DFT results

ZrHf3O8 in Pmm2 | PBEsol (remark: doubtful: the result may have an error that comes from the set-up or the analysis) | CBM effective mass: 0.95 m_0
Sr2HfSnO6 in P4/mmm | r2SCAN | CBM effective mass: 0.33 m_0
Pb3ZnS2Se2 in Cm | PBEsol | CBM effective mass: 0.33 m_0
Al2InYN4 in R3m | PBEsol | CBM effective mass: 0.48 m_0
Zn4SiGe3N8 in P1, -2.4% strain applied along the [010] axis | r2SCAN+D3(BJ) | CBM effective mass: 0.24 m_0
rutile NiF2 | PBEsol+U | CBM effective mass: 2.01 m_0
MgZnO2 in R3m, -1.2% biaxial strain in the (0001) plane | PBEsol | CBM effective mass: 0.24 m_0
W2ZnCdO8 in P2, (001) biaxial strain, ε = -1% | PBEsol (remark: doubtful) | CBM effective mass: 2.20 m_0
GaAs in F-43m, with the lattice vectors of GaP | TASK | CBM effective mass: 0.28 m_0; vs lab value: unstrained GaAs (F-43m): electron mass 0.067 m_e (bulk)
HfSiO4 in Ima2, at 3 GPa | PBE | CBM effective mass: 0.65 m_0
SnO2 in P6_322 | PBE | CBM effective mass: 0.42 m_0; vs lab value: SnO2 (P42/mnm): electron mass 0.3 m_e (density-of-states)
Si5GeN8 in Pm, -1.2% strain applied along the [010] axis | GFN1-xTB (tight binding) | CBM effective mass: 0.89 m_0